Computed values

* CaHgO₂ [R-3m, #166]: HSEsol calculated least direct gap 4.15 eV, density 6.73 g/cm³, energy above competing phases -113 meV/atom
* Na2Y2Hg3 [R-3m]: r²SCAN+rVV10 shear modulus 12 GPa, Young's modulus 33 GPa